## aqueous cleavage of the Si-O bond of Si(CH(CH3)2)(OH)2-OSiH3 (a cluster model of a low-k film or a silane's monolayer) by HF with H3O⁺, 3 additional explicit water molecules, 1 M preassociated etchant, associative pathway
ωB97M-V/SMD//B3LYP-D4 results
remark: this method missed its lab check
Gibbs free energy of association of the separated reactants into the reactant complex at 25 °C: 28.2 kJ/mol
G_rel of the 1st TS (Si–F formation with 2-fold H transfer, 25 °C, separated reactants as reference): 67.1 kJ/mol
relative free energy ΔG of the adduct IM1 at 25 °C (separated reactants taken as zero): 24.2 kJ/mol
ΔG of TS2 vs. separated reactants (H transfer, 25 °C): 48.8 kJ/mol
free energy of intermediate 2 (an adduct) with respect to the isolated reactants at 25 °C: 47.7 kJ/mol
Gibbs free energy change at 25 °C from the isolated reactants to the third transition state (transfer of hydrogen): 48.5 kJ/mol

## H interstitial in amorphous In-Ga-Zn-O (In:Ga:Zn = 2:1:3)
DD-PBE0 results
remark: a learned potential made the glass; the activation energy is too high, to judge by measurements
sample-to-sample standard deviation of the long-range migration barrier out of the deepest site, charge state +1: 0.14 eV

## strontium-doped ZrO2 in the polar Pca2_1 phase, Sr on 3.12% of cation sites with compensating V_O on 1.56% of O sites, (111) film, +2% biaxial strain, Zr31SrO63 SQS cell, homogeneous polarization switching via Pbcm with O crossing the cation planes
r2SCAN+rVV10 results
remark: this method missed its lab check; real films switch at far lower fields
intrinsic E_c from the steepest slope of the path (forward): 16.0 MV/cm
intrinsic coercive field from the maximum slope of the switching path, backward: 14.2 MV/cm

## Si(100)-(2×1) slab fully Cl-capped at the dimers, one Cl per dimer atom, etch step (*Ge)SiCl3 + Cl(g) → *Ge• + SiCl4(g) (Cl• breaking the last Si-Ge back bond, from the Si side; once the site has reacted with 2 Cl2; Ge in place of three of the site's Si neighbours), 1.18 nm² slab cell
HSE06-D3(BJ)//r2SCAN+rVV10 results
remark: not checked against measurements; includes the strain of a crowded layer; without the halogen atom's spin-orbit coupling
ΔE_ads before reaction (negative if bound): -0.30 eV